compound & space group & method & mass per unit volume [g/cm3] & decomposition energy (negative if stable) [meV/atom] & cohesive energy of the solid [eV atom⁻¹] & density of states at the Fermi level [per eV per atom] \\
\hline
SrAu₂Ga₂ & P4/nmm & r²SCAN & 9.65 & -21 & 3.50 & 0.41 \\
YCu₂Sb₂ & Cmcm & r²SCAN & 7.42 & 35 & 3.93 & 0.23 \\